Calculated properties

At the HSE level, an interface-adjacent O vacancy for o-HfO2(100) on a-SiO2 (5.9 Å from interface 2 in a-SiO2, coordinated by 2 Si) (remark: one site in one model) shows a total spin magnetization in charge state 0 of 0.00 μ_B and a minimum Si–Si distance across the vacancy (q = 0) of 2.42 Å.
At the binary-encounter-Bethe (BEB) theory on G0W0 levels//ωB97X-D3(BJ) level, gaseous HfCl(OH)2 (name: chlorodihydroxohafnium) (remark: not checked against measurements) shows a total electron impact ionisation cross-section at 8 eV of 0.191 Å², a total electron impact ionisation cross-section at 10 eV of 0.558 Å², a total electron impact ionisation cross-section at 12 eV of 0.947 Å², a total electron impact ionisation cross-section at 15 eV of 2.68 Å², a total electron impact ionisation cross-section at 20 eV of 5.40 Å² and a total electron impact ionisation cross-section at 30 eV of 8.93 Å².